Calculated properties

## CsTbS2 [P63/mmc], (0001) surface
the study of adsorption in HSE06+D4 (starting from r²SCAN+rVV10's structures) results
adsorption energy of CO by HSE06+D4: -0.40 eV

## Er₂MgSe₄ spinel
HSE06 hybrid DFT results
remark: 4f levels left out
calculated least direct gap: 2.18 eV
calculated band gap with spin-orbit coupling: 2.03 eV

## monoclinic Li₂Ga₇ [Cm, no. 8]
r²SCAN+rVV10 results
volume: 18.7 Å³/atom

## trigonal Tl₂S [P31m, no. 157]
r²SCAN+rVV10 results
formation energy: -0.42 eV/atom
experiment: Tl2S (anti-CdI2 type): formation enthalpy -97 kJ/mol, or -0.335 eV/atom